Ag3CrH6 (C2/m, No. 12) by PET-OMat-S (machine-learned potential) (remark: doubtful: it relaxed to a cell whose proportions differ from the given one's by over 8%) -> min. optical phonon freq. at Γ (imag. as negative) -66.23 1/cm